CdSn$_{7}$O$_{8}$ (P4mm, No. 99), substitutional lithium on the tin site (site 1 of 7), substitution level 1/14 by rVV10 → substitution energy E$_{sub}$ -0.62 eV
PtNi$_{3}$Si$_{5}$ (P3m1, No. 156), substitutional palladium on the nickel site (next to 1 Pt and 7 Si), substitution level 1/12 by HSE → substitution energy E$_{sub}$ 0.24 eV
Ta3B4 (Immm), Ca substituting for Ta (7-fold site), 1 in 15 by GGA-PBEsol → substitution energy E$_{sub}$ 2.65 eV
BaCoGa$_{4}$ (Pmma, No. 51), substitutional nickel on the cobalt site, substitution level 1/4 by HSE → substitution energy E$_{sub}$ -0.99 eV
Ti$_{6}$PdAu (Pm$\bar{3}$, No. 200), substitutional platinum on the palladium site, substitution level 1/4 by r2SCAN+SOC → substitution energy E$_{sub}$ -1.44 eV
Ti$_{3}$Nb$_{3}$Ge$_{4}$ (C2, No. 5), substitutional silicon on the germanium site (site 1 of 3), substitution level 1/12 by MACE-MPA-0 (machine-learned potential) → substitution energy E$_{sub}$ -0.29 eV
V$_{2}$WFe (Fm$\bar{3}$m, No. 225), substitutional manganese on the vanadium site, substitution level 1/16 by rev-vdW-DF2 (remark: doubtful: it includes the strain energy of another functional's geometry) → substitution energy E$_{sub}$ 1.12 eV
LiNbO3-type LiUO$_{3}$, substitutional sodium on the lithium site, substitution level 1/8 by vdW-DF2 (remark: doubtful: it includes the strain energy of another functional's geometry) → substitution energy E$_{sub}$ 0.66 eV
Hf$_{3}$Te$_{2}$ (I4/mmm, No. 139), substitutional rhodium on the hafnium site (10-fold site), substitution level 1/15 by r2SCAN+D3(BJ) → substitution energy E$_{sub}$ 0.56 eV
YScN$_{2}$ (P2/m, No. 10), substitutional carbon on the nitrogen site (site 2 of 4), substitution level 1/12 by N12 (remark: doubtful: it includes the strain energy of another functional's geometry) → substitution energy E$_{sub}$ 3.70 eV
YPd$_{5}$Al (P4/mmm, No. 123), substitutional silver on the palladium site (12-fold site), substitution level 1/20 by r2SCAN+rVV10 → substitution energy E$_{sub}$ 0.48 eV
alpha-As$_{2}$Te$_{3}$ (C2/m, No. 12), substitutional rhenium on the tellurium site (site 1 of 3), substitution level 1/18 by HSE (remark: doubtful: it includes the strain energy of another functional's geometry) → substitution energy E$_{sub}$ 3.06 eV
Sb$_{2}$S$_{3}$ (P$\bar{1}$, No. 2), substitutional lead on the antimony site (site 3 of 4), substitution level 1/16 by vdW-DF3-opt1 (remark: doubtful: it includes the strain energy of another functional's geometry) → substitution energy E$_{sub}$ 0.20 eV
PtBiSe (P2$_{1}$3, No. 198), substitutional tungsten on the bismuth site, substitution level 1/8 by PET-OMAD-S (machine-learned potential) → substitution energy E$_{sub}$ 3.03 eV
W$_{2}$Mo (C2/m, No. 12), substitutional tantalum on the tungsten site (next to 6 Mo and 2 W), substitution level 1/16 by HSE → substitution energy E$_{sub}$ -0.60 eV
Re$_{2}$SSe$_{3}$ (P$\bar{1}$, No. 2), substitutional phosphorus on the selenium site (site 2 of 3), substitution level 1/18 by rVV10 → substitution energy E$_{sub}$ 1.04 eV
Ti$_{2}$Te (I4/mmm, No. 139), substitutional zirconium on the titanium site, substitution level 1/18 by r2SCAN-L → substitution energy E$_{sub}$ 0.08 eV
sphalerite (ZnS), substitutional silver on the zinc site, substitution level 1/27 by PBEsol+D3(BJ) (remark: doubtful: it includes the strain energy of another functional's geometry) → substitution energy E$_{sub}$ 2.46 eV
Cu$_{2}$Al$_{3}$ (P$\bar{3}$m1, No. 164), substitutional gallium on the copper site, substitution level 1/12 by GGA-PBEsol → substitution energy E$_{sub}$ 1.55 eV
KInBr$_{3}$ (P$\bar{3}$, No. 147), substitutional strontium on the potassium site (9-fold site), substitution level 1/8 by LDA (remark: doubtful: it includes the strain energy of another functional's geometry) → substitution energy E$_{sub}$ -0.91 eV
TiNb$_{4}$WC$_{4}$ (P$\bar{1}$, No. 2), substitutional magnesium on the titanium site, substitution level 1/4 by r²SCAN → substitution energy E$_{sub}$ 2.78 eV
Y$_{2}$PdGa (Fm$\bar{3}$m, No. 225), substitutional hafnium on the yttrium site, substitution level 1/16 by SG4 (remark: doubtful: it includes the strain energy of another functional's geometry) → substitution energy E$_{sub}$ 0.38 eV
WP$_{2}$ (Cmc2$_{1}$, No. 36), substitutional cobalt on the tungsten site, substitution level 1/12 by r²SCAN → substitution energy E$_{sub}$ 1.56 eV
CdZn$_{3}$Se$_{4}$ (Cm, No. 8), substitutional boron on the zinc site (site 1 of 3), substitution level 1/12 by SevenNet-l3i5 (machine-learned potential) → substitution energy E$_{sub}$ 1.95 eV
Mg$_{2}$Cd$_{3}$S$_{3}$Te$_{2}$ (Cm, No. 8), substitutional bismuth on the sulfur site (site 2 of 3), substitution level 1/9 by HSE (remark: doubtful: it includes the strain energy of another functional's geometry) → substitution energy E$_{sub}$ 2.96 eV
ZrTaNb$_{4}$N$_{6}$ (P3m1, No. 156), substitutional antimony on the niobium site (site 4 of 4), substitution level 1/16 by r2SCAN-L (remark: doubtful: it includes the strain energy of another functional's geometry) → substitution energy E$_{sub}$ 6.40 eV
Ta2W2S7Te (P3m1), P substituting for S (site 5 of 7), 1 in 21 by LDA (remark: doubtful: it includes the strain energy of another functional's geometry) → substitution energy E$_{sub}$ 2.42 eV
PdF$_{3}$ (P321, No. 150), substitutional copper on the palladium site (site 1 of 2), substitution level 1/9 by PET-OMat-S (machine-learned potential) → substitution energy E$_{sub}$ -0.92 eV
Ta5GaB2 (Fmmm), C substituting for B, 1 in 8 by r²SCAN → substitution energy E$_{sub}$ 0.82 eV
CaLa$_{2}$Se$_{4}$ (P2/m, No. 10), substitutional bismuth on the calcium site, substitution level 1/4 by r2SCAN+rVV10 → substitution energy E$_{sub}$ 5.04 eV
Hf$_{5}$C$_{4}$O (C2/m, No. 12), substitutional phosphorus on the carbon site (site 1 of 2), substitution level 1/12 by r²SCAN → substitution energy E$_{sub}$ 1.36 eV
InAs, substitutional mercury on the indium site, substitution level 1/16 by LDA (remark: doubtful: it includes the strain energy of another functional's geometry) → substitution energy E$_{sub}$ 1.02 eV